Computed values

Ir(C2O4)(H2O)4⁺ (aq), octahedral, singlet, ligand bound by 2 carboxyl O; ligand, in any protonation state: oxalate | B3LYP-D4/C-PCM with no outer waters | highest harmonic wavenumber 3770 cm-1
[Ir(C5H7O2)(H2O)4]²⁺ dissolved in water, octahedral, singlet, ligand bound by 2 carbonyl O; ligand, in any protonation state: acetylacetonate | B3LYP-D4/C-PCM with no outer waters | highest harmonic wavenumber 3767 cm-1
[Mn(H3SiO4)2(H2O)4] dissolved in water, octahedral, sextet, ligand bound by 2 O, protonated at O ×6; ligand, in any protonation state: silicate | B3LYP-D4/C-PCM with no outer waters | highest harmonic wavenumber 3835 cm-1
[Sr(C3H2O4)(H2O)7] dissolved in water, square antiprismatic, singlet, ligand bound by 1 carboxyl O; ligand, in any protonation state: malonate | B3LYP-D4/C-PCM with no outer waters | highest harmonic wavenumber 3849 cm-1
[Au(C2H3O2)2]- (solvent: water), linear, singlet, ligand bound by 2 carboxyl O; ligand, in any protonation state: acetate | B3LYP-D4/C-PCM with no outer waters | highest harmonic wavenumber 3164 cm-1
Y(NO3)(OH)(H2O)5⁺ (aq), distorted dodecahedral, singlet, ligand bound by 2 O; ligand, in any protonation state: nitrate | B3LYP-D4/C-PCM with no outer waters | highest harmonic wavenumber 3836 cm-1
[TiF2(OH)2(H2O)2]- (solvent: water), distorted octahedral geometry, doublet spin state | B3LYP-D4/C-PCM with no outer waters | highest harmonic wavenumber 3839 cm-1
[Cu(C4H4O4)(H2O)]- (solvent: water), distorted T-shaped, singlet, ligand bound by 2 carboxyl O; ligand, in any protonation state: succinate | B3LYP-D4/C-PCM with no outer waters | highest harmonic wavenumber 3822 cm-1